La₃GaO (space group Pm-3m) by sX-LDA → theoretical VBM–CBM gap 0.00 eV
AgGa₃ (space group P4/mmm) by r2SCAN → volume 17.4 Å³ per atom
ordered Mg₀.₅Hg₀.₅Se (space group I-42d), under uniaxial strain of +1% in the [001] direction by r2SCAN → energy relative to the unstrained structure 0.232 meV atom⁻¹, tension-positive uniaxial stress 0.269 GPa
CsKBi₂O₄ (space group C2) by r2SCAN → crystallographic density Dx 6.069 g/cm³, mean nearest-neighbour (NN) spacing 2.273 Å, cell length a 8.119 Å, c 5.965 Å, angle between the a and c axes of the conventional cell 124.0 degrees, average bond length from K to its 6 closest atoms 3.011 Å
BeZn₃Te₄ (space group P-43m), biaxially strained by +1.5% in the (111) plane by PBEsol (remark: without LO-TO splitting) → highest Γ-point phonon frequency 426 1/cm
InZrPd₂ (space group P4/mmm) by HSE06 (remark: doubtful: it includes the strain energy of another functional's geometry) → heat of formation -0.78 eV atom⁻¹
La₂NbAsO₈ (space group I-4m2), biaxially strained by +2% in the (100) plane by LAK → theoretical lowest direct bandgap 4.872 eV
Pd₃Ge (space group I4/mcm) by LDA → N(E) within ~0.4 eV of EF 0.329 states/eV per atom
ordered Rb₁.₇₅Li₀.₂₅O (space group P-43m) by DD-RSH-CAM → theoretical VBM–CBM gap 4.02 eV
MoPt₃ (space group P4/mmm) by PBEsol (remark: without LO-TO splitting) → highest Γ-point phonon frequency 241 1/cm
W₂IrNi (space group Pmmm) by MACE-MPA-0 (machine-learned potential) → ω_max(Γ) of the simulation cell 182.2 1/cm
Au₂CdZn₃AlGaS₈ (space group P1) by DD-RSH-CAM → theoretical lowest direct bandgap 2.820 eV